| Formula | Space group | System | Functional | Remark | Result |
|---|---|---|---|---|---|
| niobium nitride | #187 | Cd dissolved, element-rich limits at μ_i = μ_i(pure element) or where a vacancy formation energy reaches zero, other compounds neglected | PBEsol on r2SCAN geometries | the same calculation in r2SCAN missed its lab check; a structure wasn't relaxed in its final electronic state; this route is in doubt | activation energy for N-vacancy-mediated diffusion at equilibrium under Nb-rich conditions, referenced to the most stable site 8.64 eV; equilibrium activation energy for diffusion by the N vacancy mechanism, relative to its most stable site (N-rich limit) 16.63 eV |
| Si₂N₂O glass | - | reaction Si-N + HCl → Si-Cl + H-N of one molecule with one Si-N bond, one site chosen for a low-lying product: 1.87 Å bond, attacked Si with 1 O and 3 N neighbors, leaving N with 3 Si neighbors, angles to the bond 89° and 153° | PBE0-D3(BJ) on r2SCAN+rVV10 geometries | barely checked against measurements; a learned potential made the glass; probably about 0.2 eV too low, to judge by coupled cluster on molecules | relative TS energy ΔE_TS (w.r.t. the gas-phase reactant and guest-free glass) 1.47 eV; transition-state energy above the molecule's lowest state beside the bond 1.41 eV |
| polar orthorhombic (Pca21) HfO2 with Sc on 6.25% of the cation sites and compensating vacancies on 1.56% of the O sites | - | (001) film at +1% biaxial strain, one quasi-random Hf30Sc2O63 cell, uniform polarization reversal with the polar and spacer layers swapping roles | r2SCAN | the same calculation in r2SCAN+rVV10 missed its lab check; real films switch at far lower fields | intrinsic coercive field from the maximum slope of the switching path, forward 27.2 MV/cm; intrinsic coercive field for backward switching, from the steepest slope of the energy path 27.2 MV/cm |
| cobalt | #225 | C-N interstitial pair, 108-site cell, pair separation 4.97 Å, no common host neighbours, C with 6 and N with 6 Co neighbours | r2SCAN | - | μ(C) 0.15 μB; μ(N) 0.03 μB |
| palladium silicide | #189 | V_Pd–He complex, lowest of the inequivalent Pd sites, He coordinated by 5 Si and 12 Pd, vacancy formation included, He from He gas, removed Pd referenced to the pure element | RPBE on rescaled r2SCAN geometries | not checked against measurements | E_sol (no ZPE) 2.42 eV; dissolution energy with r2SCAN zero-point correction 2.50 eV |
| amorphous In-Ga-Zn-O (In:Ga:Zn = 4:1:1) | - | O atom (bonded to 3 In and 1 Zn at 2.12 to 2.15 Å), defect-free quenched configuration #5 | r2SCAN | such values missed their lab check; a learned potential made the glass | ¹⁷O quadrupole coupling C_Q (eQV_zz/h) 2.41 MHz; quadrupolar asymmetry parameter η_Q 0.51 |
| 3C-gallium phosphide | - | Si-vacancy pair (Si_Ga–V_P), charge -1, spin 1/2, about C1 symmetry, nucleus: Si with 3 P at 2.32 to 2.36 Å, part of the defect, 3.49 Å from the atom with the most spin | DD-PBE0 on HSE06 geometries | a lower, rearranged state exists; the isotropic part lacks core polarization | isotropic part of the ²⁹Si hyperfine tensor -106 MHz; axial component b of the ²⁹Si hyperfine tensor (A∥ = a + 2b) -4.20 MHz |
| gas-phase ion-pair formation e⁻ + Zr(NHtBu)(OMe)3 → Zr(NHtBu)(OMe)2⁺ (rearranged) + OCH3⁻ + e⁻ | - | - | PBE0-D3(BJ)//ωB97X-D3(BJ) | not checked against measurements | thermochemical reaction threshold ΔE(0 K) 8.80 eV |
| reaction NiCp(NO)* → Ni(cyclo[CCHCHCHCH])(NO)* + H* on Al/Ni-terminated NiAl(110) precovered with 12.8 Al per nm² | - | A = 0.94 nm² | harmonic transition-state theory on r2SCAN+rVV10//rev-vdW-DF2 | the same calculation in rev-vdW-DF2 missed its lab check on clean surfaces' barriers; the surface itself rearranges; the barrier may be too low, as DFT didn't follow the whole path; may be too fast, as any rise to the separated fragments isn't counted | log₁₀ of the forward rate constant k_f (s⁻¹) at 200 °C -3.3; log₁₀ of the forward rate constant k_f (s⁻¹) at 300 °C -0.5; log₁₀ of the forward rate constant k_f (s⁻¹) at 400 °C 1.4; log10 of the reaction probability per gas-surface collision at 300 °C 0.0 |
| ZrO₂ with the monoclinic P21/c structure and 12.5% cationic substitution by Ce | - | on a (111) polar-phase template at +2% epitaxial strain, in its own energetically favored orientation, one Zr₂₈Ce₄O₆₄ quasirandom configuration | r2SCAN+rVV10 | not checked against measurements | film energy relative to the polar orthorhombic phase (Pca2_1) film 5.0 meV per formula unit |
| Si₃H₈* → SiH₃SiH₂SiH₂* + H* on Si-terminated C54-TiSi₂(111) with preadsorbed CH₃ at 10.3 nm⁻² | - | A = 1.36 nm² | rev-vdW-DF2 | the layer has a lower arrangement that the search missed; the surface itself rearranges; the layer rearranges into a lower form than its reference; may include a further rebuilding of the surface; the barrier may be too low, as DFT didn't follow the whole path | Si–H distance in the transition state, breaking bond 2.40 Å; magnitude of the imaginary vibrational wavenumber at the saddle point, slab kept rigid 538 cm⁻¹; transition-state net Bader charge of the adsorbate -0.75 e; change in forward activation energy on including zero-point energy -0.08 eV |
| Si(100)-(2×1):H with one H bonded to each Si of every dimer | - | band of the C-C stretch of CH bonded to two C and Ru (mixed with the bend of CH bonded to two C and Ru; the 2nd highest in wavenumber of 3 such; one mode per cell) at the reacting site after the step Si-H* + Ru(EtCp)(dmpd) → Si-Ru(EtCp)* + Hdmpd (dmpd = 2,4-dimethylpentadienyl), simulation cell of 1.2 nm² | PBEsol | not checked against measurements; the product may have lower forms; rough, from few k-points | IR band intensity per simulation cell (sum over both field directions parallel to the surface) 3.6 km/mol |
| amorphous oxide of In and Zn in the atomic ratio 5:1 | - | O atom (bonded to 2 In and 1 Zn; to 3 In and 1 Zn without the defect; 1.68 Å from the defect) at interstitial H (charge -1; as a hydroxyl; nearest metals Zn at 2.4 Å, In at 2.6 Å, In at 2.9 Å, In at 3.0 Å and In at 3.0 Å) | r2SCAN | not checked against measurements; a learned potential made the glass; the structure isn't a minimum in HSE06; it may ionize in a larger cell; metals trap two of the electrons, and in HSE06 such forms are almost never as stable as charge +1; includes a lasting rearrangement of the glass; without the cell's charged background, about 0.2 eV higher per unit of positive charge; with the core hole its sign may differ | initial-state contribution to the O 1s binding energy shift from the average over O atoms in the defect-free film -0.64 eV; change in the atom's initial-state O 1s binding energy on introducing the defect -0.65 eV |
| TiN(111) capped by a complete O layer occupying the sites the next N layer would take, one O in three bearing H | - | band of the antisymmetric Ti-O stretch of OH bonded to three Ti (mixed with the antisymmetric Ti-O stretch of O bonded to Mo and three Ti; 5 modes per cell) at the reacting site after the step O-H* + MoO2Cl2 → O-MoO2Cl* + HCl, simulation cell of 0.9 nm² | r2SCAN+rVV10 | an idealized termination; the product may have lower forms | mean bond length ⟨r⟩ of the stretching bonds 2.113 Å; longitudinal Cartesian force constant between the bonded atoms 3.5 eV/Å² |
| bulk Si (Fd-3m) containing Be_Si defects at a site fraction of 1.56% (7.7×10²⁰ cm⁻³) | - | host at its undoped r2SCAN lattice constants, with an ordered array of neutral impurities | r2SCAN | the same calculation in HSE06 missed its lab check | SOC correction to m*_opt for the undoped host with rigid bands filled to the same hole density 1 % |
| HfZrO4 | Pc | N on O's site next to Sr on Hf's site, polar orthorhombic phase, Hf and Zr in alternate (001) planes, charge +2, spin 1/2, on the O site with 2 Hf and 1 Zr at a mean 2.11 Å, about C1 symmetry, nucleus: Zr with 7 O at 2.05 to 2.44 Å, 3.3 Å from the atom with the most spin | r2SCAN on HSE06 geometries | the isotropic part is numerically unsure by about 3 MHz; the isotropic part lacks core polarization; in a test radical the isotropic part was over 25% off the all-electron value | isotropic component of the ⁹¹Zr hyperfine tensor -14.4 MHz |
| clean β-Ga₂O₃(010) surface | - | surface Ga atom (bonded to 3 O, and to O of the adsorbate; 0.2 Å below the adsorbate-free surface's top heavy atom) beside intact adsorbed MoO2Cl2, surface concentration Γ = 0.73 nm⁻² | r2SCAN on r2SCAN+rVV10 geometries | the surface is metastable, as it has a lower form; at best metastable, as a reacted form is lower | Ga Bader charge (ground state) 1.90 e; Bader atomic charge q(Ga) in the core-hole final state, hole charge counted 2.31 e |
| Cu2Al3 | P-3m1 | O at a vacancy of Cu near Cu on Al's site, replacing one 1a Al atom | LAK + defect scattering theory | not checked against measurements | average residual resistivity per at.% over crystal directions, dilute limit 32.5 μΩ cm per at.% |
| Ge dangling bond with three O back-bonds plus an added H atom near the interface between GeO₂ and Ge(111) | - | a-GeO₂ side of interface 2, d = 5.9 Å | r2SCAN | one site in one model; this method missed its lab check | germanium-hydrogen bond length, charge state 0 1.506 Å; ν̃_harm(Ge-H), charge state 0 2245 cm⁻¹; anharmonic ν(Ge-H), q = 0 2182 cm⁻¹; harmonic Ge-D stretching-mode wavenumber in the 0 charge state 1599 cm⁻¹; ν_anh(Ge-D), charge 0 1567 cm⁻¹ |
| polar orthorhombic (space group No. 29) ZrO₂ co-substituted with Y (12.5% of cation sites) and Ge (6.25% of cation sites) plus compensating O-site vacancies (3.12% of O sites) | - | fully relaxed, single Zr₂₆Y₄Ge₂O₆₂ SQS | r2SCAN | not checked against measurements; the polar phase is strongly distorted | computed electronic band gap (counting any defect levels) 4.21 eV |
| bixbyite indium oxide | - | Se-for-O substitution, net magnetization 1 μB (q = +1), 0 μB (q = 0) | HSE06 | one charge is never the lowest (negative U); the host also self-traps holes; such barriers missed their lab check, and real ones can be far lower | Marcus-theory energy barrier to hole capture, initial charge 0 0.02 eV |
| zincblende Si₀.₅Ge₀.₅ | - | Mn-for-Si substitution, an ordered alloy, charge 0, spin 3/2, about C3v symmetry, nucleus: Si with 4 Ge at 2.38 to 2.40 Å, 3.92 Å from the atom with the most spin, mean of 3 alike | r2SCAN on HSE06 geometries | may be spin-contaminated; sensitive to the k-mesh | Voronoi atomic spin population ρ 0.001 electrons |
| cubic zinc selenide | - | vacancy-vacancy pair (V_Se–V_Zn), charge -2, atom: Se with 3 Zn at 2.38 to 2.39 Å, 2.3 Å from the defect | r2SCAN ΔSCF | such values missed their lab check, which had only other elements | change in selenium 3d binding energy from its perfect-crystal value -1.34 eV; initial-state term of ΔE_B(Se 3d) (defective minus perfect crystal) -1.37 eV; final-state contribution to the Se 3d core-level shift relative to the perfect crystal 0.03 eV |
| near-interface C_Si in SiO₂/4H-SiC (polar faces) | - | 2.1 Å into amorphous SiO₂ from interface 1 (Si face, (0001), of 4H-SiC), site bonded to 4 O | HSE06 | one site in one model; this method missed its lab check | isotropic 17O hyperfine splitting constant of the atom bearing the most spin density, in the +1 charge state -39.0 MHz |
| cubic diamond (carbon) | - | Mg-Sn pair (Mg_C–Sn_C), charge +2, spin 1, about C3v symmetry, nucleus: C with 3 C at 1.49 to 1.62 Å, 1 Mg at 1.87 Å and 1 Sn at 2.29 Å, 3.1 Å from the atom with the most spin, mean of 3 alike | HSE06 | probably depends on the cell's size | A_iso(¹³C) 21.0 MHz; ¹³C anisotropic hyperfine parameter b (A∥ = a + 2b) 10.1 MHz; Voronoi atomic spin population ρ 0.164 electrons; s contribution to the site's PAW-sphere spin magnetisation 0.009 electrons; PAW-sphere p spin population of the atom 0.110 electrons |
| (100) LiF | - | ligand transfer F* + B(CH3)3 → CH3* + BF(CH3)2, which hands CH3 to a top Li atom (originally bonded to 5 F), cell area 1.18 nm² | RPBE//r2SCAN+rVV10 | not checked against measurements | ΔE_ads before reaction (negative if bound) 0.35 eV |
| unmodified iridium (111) | - | ordered monolayer of the carboxylic acid C12H22O2 (R-COOH → RCOO* + ½ H2, R = undec-10-enyl), surface density 5.24 molecules per nm², 1 in each cell | BEEF-vdW on rev-vdW-DF2 geometries | not checked against measurements; a thicker slab probably binds a little more strongly | SAM formation energy per molecule vs the unfunctionalized surface and gas-phase precursor (negative if exothermic) -1.00 eV |
| amorphous oxide of Ga and Zn in the atomic ratio 1:1 | - | O atom (bonded to 1 Ga and 2 Zn; 3.14 Å from the defect) at interstitial H (charge -1; as H on metal; nearest metals Zn at 1.6 Å, Zn at 1.7 Å, Ga at 3.2 Å, Ga at 3.2 Å and Ga at 3.5 Å) | LAK on r2SCAN geometries | such values missed their lab check; a learned potential made the glass; usually not the lowest form at this charge; includes a lasting rearrangement of the glass | ¹⁷O quadrupole coupling C_Q (eQV_zz/h) 4.53 MHz |
| amorphous In-Ga oxide (In:Ga = 3:1) | - | In atom (bonded to 6 O at 2.10 to 2.27 Å), defect-free, quenched sample 7 | HSE06 on r2SCAN geometries | such values missed their lab check, which had only other elements; a learned potential made the glass; the sign means little, as η is near 1 | ¹¹⁵In NQCC (C_Q) -178 MHz |
| wurtzite gallium nitride | #186 | As-Mn pair (As_N–Mn_Ga), charge +2, spin 1, about C3v symmetry, nucleus: Ga with 4 N at 1.94 to 1.98 Å, 4.75 Å from the atom with the most spin | DD-PBE0 on HSE06 geometries | - | ⁶⁹Ga quadrupolar coupling constant C_Q 13.4 MHz; Voronoi atomic spin population ρ 0.001 electrons |
| AlN(0001) with 3/4 ML of F (1 ML = one per top-layer Al atom) | - | surface Al atom (bonded to 3 N and F; 1.8 Å below the adsorbate-free surface's top heavy atom) beside intact adsorbed WF6, surface concentration Γ = 1.00 nm⁻² | PBEsol ΔSCF on r2SCAN+rVV10 geometries | its lab check passed, but had no case like this; the slab has an unscreened polarization field; the slab's own field lowers the top's lines by roughly 0.55 eV against the substrate's; a bond of the surface opens | Al 2p3/2 BE shift from the substrate signal 0.84 eV |
| copper | #225 | ordered Ir-for-Cu substitution (1 per 16 Cu sites), neutral Cu₁₅Ir cell of space group Im-3m, uniaxial tension along [110], other stress components relaxed | r2SCAN | - | strain energy at 1% tensile strain 0.6 meV per atom; strain energy at 2.5% tensile strain 3.2 meV per atom; strain energy at 5% tensile strain 10.9 meV per atom; strain energy at 6.2% tensile strain 15.6 meV per atom; strain energy at 7.5% tensile strain 20.5 meV per atom; strain energy at 8.1% tensile strain 22.9 meV per atom |